First-principles data

first intermediate in the aqueous oxidation of the Si-Ge bond of SiF3-Ge(GeH3)3 (a cluster model of SiGe) by peracetic acid, 3 further explicit waters, etchant at 1 mol/L, multistep oxidation; at this point: adduct by ωB97M-V/SMD//B3LYP-D4 → Si–Ge(leaving group) Wiberg bond index 0.83, intrinsic atomic orbital partial charge on the central silicon atom 1.70 e, leaving-germanium IAO charge -0.23 e, Wiberg bond index of the newly formed Si–O bond 0.49
first intermediate species in the mechanism by which OH⁻ splits the Si–Ge linkage of Si(GeH₃)(SiH₃)(OH)–GeH₃ (a molecular cluster model of SiGe) in water, 3 further explicit waters, etchant at 1 mol/L, associative path; at this point: adduct by ωB97M-V/SMD//B3LYP-D4 → Si–Ge(leaving group) Wiberg bond index 0.63, intrinsic atomic orbital partial charge on the central silicon atom 0.89 e, leaving-germanium IAO charge -0.06 e